Benchmark for Ba2FeMoO6 (I4/mmm)

Lattice constant c
- calculated, GGA-PBEsol: 8.034 Å
- measured: 8.069 Å (tetragonal double perovskite, 290 K, neutron diffraction)

Lattice constant a
- calculated, GGA-PBEsol: 5.691 Å
- measured: 5.71 Å (tetragonal double perovskite, 290 K, neutron diffraction)